{"formula": "PtAgCu2", "sg": "P4mm, no. 99", "xc": "MACE-MPA-0 (machine-learned potential)", "average volume per atom [Å³/atom]": 14.4}
{"formula": "InHfZn", "sg": "I4mm, no. 107", "xc": "DFT-HSE06", "average volume per atom [Å³/atom]": 19.8}